At the PBEsol on rescaled r2SCAN geometries level, the point defect O_i in hexagonal niobium(III) nitride (P-6m2) (in equilibrium with H2O and H2 at 1 bar each, compound phases excluded) (remark: not checked against measurements) shows a log10 of the oxygen solubility (atoms per host atom) at 100 °C of -41.5, a log10 of the oxygen solubility (atoms per host atom) at 400 °C of -24.2 and a log10 of the oxygen solubility (atoms per host atom) at 800 °C of -16.1.
According to r²SCAN, interstitial O in NbC (Fm-3m) (O takes a site of C and pushes that atom out, under 1 bar of O2, if no compound forms) (remark: not checked against measurements; the defect's cell may have distorted, which slightly raises its energy) has a log10 of the oxygen solubility (atoms per host atom) at 100 °C of -21.3, a log10 of the oxygen solubility (atoms per host atom) at 400 °C of -13.2 and a log10 of the oxygen solubility (atoms per host atom) at 800 °C of -9.3.
According to PBEsol on rescaled r2SCAN geometries, interstitial O in Ta4N5 (I4/m) (under 1 bar of O2, if no compound forms) (remark: not checked against measurements) has a log10 of the oxygen solubility (atoms per host atom) at 100 °C of -20.2, a log10 of the oxygen solubility (atoms per host atom) at 400 °C of -13.4 and a log10 of the oxygen solubility (atoms per host atom) at 800 °C of -10.3.